Computed values

* tetragonal Cu4TiS4 (space group I-42m): r²SCAN+rVV10 density 4.68 g/cm³, energy above competing phases -39 meV/atom, cohesive energy 4.47 eV/atom